| Compound | Case | Functional | Shortest bond from adsorbate N to surface Mo [Å] | N-H bond length within the adsorbate [Å] | N-N bond length within the adsorbate [Å] |
|---|---|---|---|---|---|
| N2H4 adsorbed on Mo(110) precovered with 5.3 Cl per nm² | 1.12 nm² cell | rev-vdW-DF2 | 2.28 | 1.03 | 1.48 |